cubic TiAlCo4 (F-43m) by r2SCAN (remark: doubtful: two programs disagree under PBEsol) => density of states within about 0.2 eV of the Fermi level 1.062 states/eV per atom, largest spin moment on one atom 1.625 μB
tetragonal KSrTi2O6 (P4/mmm) by OFR2 => density of states within about 0.2 eV of the Fermi level 0.450 states/eV per atom
tetragonal PdPt5Cu2 (I4/mmm) by r2SCAN => density of states within about 0.2 eV of the Fermi level 0.821 states/eV per atom
monoclinic ZrSn2Se6 (C2/m) by vdW-DF2 => density of states within about 0.2 eV of the Fermi level 0.268 states/eV per atom
Mg2Ni3Si Laves phase by PBEsol => density of states within about 0.2 eV of the Fermi level 0.392 states/eV per atom
tetragonal InGaAsSb (P4mm) by optPBE-vdW => density of states within about 0.2 eV of the Fermi level 0.387 states/eV per atom, mean Fermi velocity 7.539 10⁵ m/s
tetragonal CaPdAl6 (P4/mmm) by r2SCAN+rVV10+SOC => density of states within about 0.2 eV of the Fermi level 0.278 states/eV per atom
monoclinic In3BN2As2 (Cm) by PBEsol+D3(BJ) => density of states within about 0.2 eV of the Fermi level 0.118 states/eV per atom
tetragonal Au2Cu (I4/mcm) by HSE06 (remark: doubtful) => density of states within about 0.2 eV of the Fermi level 0.281 states/eV per atom
YRuRh2C (P4/mmm) by r2SCAN+D3(BJ)-ATM => density of states within about 0.2 eV of the Fermi level 0.623 states/eV per atom
orthorhombic Ba3Sr (Pmm2) by HSE06 => density of states within about 0.2 eV of the Fermi level 1.219 states/eV per atom, mean Fermi velocity 2.085 10⁵ m/s
rhombohedral V2GaC (R-3m) by PBEsol => density of states within about 0.2 eV of the Fermi level 0.598 states/eV per atom, mean Fermi velocity 3.252 10⁵ m/s, shear modulus (Hill average) 97.51 GPa, Young's modulus (Hill average) 247.9 GPa, Drude plasma energy (mean over directions) 4.056 eV, Drude plasma energy (in the basal plane) 3.994 eV
GeSe2 (P63mc) by vdW-DF-cx => density of states within about 0.2 eV of the Fermi level 0.300 states/eV per atom
ReFeB2 (Amm2), on the lattice of MnFeB2 by PBEsol+SOC => density of states within about 0.2 eV of the Fermi level 0.710 states/eV per atom, largest spin moment on one atom 1.193 μB, largest orbital moment on one atom, in size 0.043 μB
hexagonal Ti5AlC2 (P-6m2), fixed Zr5AlC2 cell by r2SCAN => density of states within about 0.2 eV of the Fermi level 0.770 states/eV per atom
orthorhombic VRuPtPd (Pmmm) by SCAN => density of states within about 0.2 eV of the Fermi level 0.899 states/eV per atom, mean Fermi velocity 3.218 10⁵ m/s
tetragonal WInAl2 (I4/mmm) by PBEsol => density of states within about 0.2 eV of the Fermi level 0.747 states/eV per atom, mean Fermi velocity 2.659 10⁵ m/s
monoclinic GaB3As3Sb (Cm) by M11-L => density of states within about 0.2 eV of the Fermi level 0.044 states/eV per atom
BaZn2InSn (I-4m2) by HSE06 => density of states within about 0.2 eV of the Fermi level 0.286 states/eV per atom
cubic YScZnIn (F-43m) by r2SCAN => density of states within about 0.2 eV of the Fermi level 0.684 states/eV per atom, mean Fermi velocity 3.343 10⁵ m/s, Drude plasma energy (mean over directions) 3.318 eV, resistivity times mean free path, ρλ (mean over directions) 17.96 10⁻¹⁶ Ω m²
Ti2CuPd5 (I4/mmm), -2.4% biaxial strain in the (001) plane by r2SCAN (remark: doubtful: two programs disagree under PBEsol) => density of states within about 0.2 eV of the Fermi level 0.669 states/eV per atom
tetragonal Hf2Ti2O (P4/mmm) by r2SCAN => density of states within about 0.2 eV of the Fermi level 0.712 states/eV per atom
trigonal HfTaNb2C2 (P3m1), fixed TiTaNb2C2 cell by WC => density of states within about 0.2 eV of the Fermi level 0.637 states/eV per atom
Sr2Ir (Fm-3m) by PBEsol (remark: doubtful: the average over energy may be far from the value at the Fermi level itself, and can even change the other way) => density of states within about 0.2 eV of the Fermi level 0.876 states/eV per atom
monoclinic HfZrS3Te (Cm), (100) in-plane biaxial strain of +0.75% by LDA => density of states within about 0.2 eV of the Fermi level 0.097 states/eV per atom
1T-titanium(IV) selenide, under uniaxial strain of +2.4% in the [1-100] direction, other dimensions fixed by r2SCAN => density of states within about 0.2 eV of the Fermi level 0.216 states/eV per atom, mean Fermi velocity 2.886 10⁵ m/s
tetragonal RuO2 (ruthenium oxide) (P42/mnm), (001) in-plane biaxial strain of -0.75% by r2SCAN => density of states within about 0.2 eV of the Fermi level 0.494 states/eV per atom, energy relative to the unstrained cell 1.644 meV/atom, mean in-plane stress, positive in tension -3.443 GPa
tetragonal CaAgSn3 (I4mm), fixed BaAgSn3 cell by PBEsol => density of states within about 0.2 eV of the Fermi level 0.366 states/eV per atom
tetragonal Ni2AuIn (P4/mmm) by HSE06 (remark: doubtful: the average over energy may be far from the value at the Fermi level itself, and can even change the other way) => density of states within about 0.2 eV of the Fermi level 0.186 states/eV per atom
trigonal NiCu2 (P-3m1), under uniaxial strain of +2.25% in the [11-20] direction, other dimensions fixed by SCAN => density of states within about 0.2 eV of the Fermi level 0.585 states/eV per atom, mean Fermi velocity 4.890 10⁵ m/s
rhombohedral Li2Hg2PSb (R3m) by rSCAN => density of states within about 0.2 eV of the Fermi level 0.065 states/eV per atom
tetragonal Ag4RhNi (I422) by HSE06 => density of states within about 0.2 eV of the Fermi level 0.274 states/eV per atom, spin polarisation near the Fermi level -20.38 %, largest spin moment on one atom 1.164 μB